Computed values

- Cmcm BaPdS2(010) on Cm ScAl3N4(010) [wurtzite (11-20)]: r²SCAN+rVV10 with HSE06 band edges valence offset (film less substrate) 0.91 eV, conduction offset (film less substrate) -2.93 eV
- GaAs/ZnSe0.8125Te0.1875 heterostructure (substrate: GaAs(110)): HSE06 + SOC hole barrier from the first layer into the second 0.565 eV, calculated first layer's gap 1.304 eV, calculated second layer's gap 2.020 eV
- Cu3Au(100) contact to Sb2S3(100): r²SCAN+rVV10 with HSE06 band edges (remark: this method failed a lab check: a barrier's change between two metals on one substrate) electron barrier 0.73 eV, hole barrier 1.06 eV
- trigonal La2O3(01-11)/BaZnOS(011): r²SCAN+rVV10 work of separation 0.91 J/m², shortest distance across 2.02 Å, interface dipole -0.38 eV
- TiSi2(010) (Fddd)/In4Se3(010): r²SCAN+rVV10 (remark: this method failed a lab check: work of separation) work of separation 0.62 J/m²
- PtSi contact to Si(110), with H segregated at the interface: r2SCAN interface energy 0.78 J/m²
- Zr3Au contact to Ge(111): r²SCAN with HSE06 band edges (remark: this method failed its lab check) electron barrier 0.35 eV, hole barrier 0.31 eV
- MoS2 on ZrS3: r²SCAN+rVV10 binding energy 17.44 meV/Å², spacing 3.342 Å, interface dipole 0.049 eV
- TlCl(110)/Y2O3(110): r²SCAN+rVV10 work of separation 1.11 J/m², shortest distance across 2.56 Å, interface dipole 1.42 eV
- TaIr3 contact to Ga2AsP(001): r2SCAN interface energy 0.74 J/m²
- Te3SeO8(001)/InGaAs2(100) [zincblende (110)]: r²SCAN+rVV10 work of separation 0.21 J/m², shortest distance across 2.42 Å, interface dipole -0.47 eV
- Sb2Te(0001)/BaAl2O4(0001): r²SCAN+rVV10 shortest distance across 2.82 Å, interface dipole -0.01 eV